Simulation summary

When the interface of Si with Si0.75Ge0.25 is measured, the valence band offset is 180 meV (Si0.75Ge0.25's edge is the higher, film, strained, on unstrained Si (y = 0), error 60 meV, in situ x-ray photoemission) and the conduction band offset is 20 meV, or 0.02 eV (Si0.75Ge0.25's edge is the higher, film, SiGe compressively strained on unstrained Si, type II, heavily doped, uncertainty at least 60 meV, X-ray photoelectron spectroscopy).
Task: estimate the r2SCAN+rVV10 with HSE06 band edges result for the Si3Ge(112) [diamond structure (110)]/Si(110) heterojunction (remark: not checked against measurements).
Answer: valence offset (film less substrate) 0.28 eV and conduction offset (film less substrate) -0.01 eV

Task: estimate the r2SCAN+rVV10 with HSE06 band edges result for the Cs2Se3(010)/tetragonal BaTiO3(100) heterojunction.
Answer: valence offset (film less substrate) 1.87 eV and conduction offset (film less substrate) 0.23 eV

Task: estimate the r2SCAN+rVV10 with HSE06 band edges result for the Ba3As2O8(01-12)/Co3O4(110) heterojunction.
Answer: valence offset (film less substrate) -1.83 eV and conduction offset (film less substrate) 1.23 eV

Q: What does r2SCAN+rVV10 with HSE06 band edges give for the CdSnAs2(101)/AgGaTe2(101) heterojunction, lattice match 2 (remark: this method missed its lab check)?
A: The valence offset (film less substrate) is 0.28 eV and the conduction offset (film less substrate) is -0.59 eV.

Q: What does r2SCAN+rVV10 with HSE06 band edges give for the cubic LaAlO3(100)/SrTe(100) heterojunction?
A: The valence offset (film less substrate) is -2.25 eV and the conduction offset (film less substrate) is 0.42 eV.

Task: estimate the r2SCAN+rVV10 with HSE06 band edges result for P-4m2 InGaAs2(112) [zincblende (110)] on I41/amd ScVO4(101).
Answer: valence offset (film less substrate) 3.48 eV and conduction offset (film less substrate) -0.10 eV

Task: estimate the r2SCAN+rVV10 with HSE06 band edges result for the orthorhombic BaTiO3(010)/CuAlSe2(110) heterojunction.
Answer: valence offset (film less substrate) -2.75 eV and conduction offset (film less substrate) -1.54 eV

Task: estimate the r2SCAN+rVV10 with HSE06 band edges result for the Cu3TaTe4(110)/AlSb(110) heterojunction.
Answer: valence offset (film less substrate) -0.20 eV and conduction offset (film less substrate) -0.13 eV

Q: What does r2SCAN+rVV10 with HSE06 band edges give for I-42d MgSiAs2(110) on I-42d CdSiAs2(110) (remark: not checked against measurements)?
A: The valence offset (film less substrate) is -0.40 eV and the conduction offset (film less substrate) is -0.09 eV.

Task: estimate the r2SCAN+rVV10 with HSE06 band edges result for the InGaAs2(100) [zincblende (110)]/perovskite CaSnO3(001) heterojunction.
Answer: valence offset (film less substrate) 3.68 eV and conduction offset (film less substrate) 0.04 eV

Task: estimate the r2SCAN+rVV10 with HSE06 band edges result for the Ba3Nb2O8(0001)/Se(10-10) heterojunction.
Answer: valence offset (film less substrate) -1.07 eV and conduction offset (film less substrate) 3.54 eV

Task: estimate the r2SCAN+rVV10 with HSE06 band edges result for the Sr2Ge(100)/rhombohedral Ga2O3(10-11) heterojunction.
Answer: valence offset (film less substrate) 4.06 eV and conduction offset (film less substrate) 0.21 eV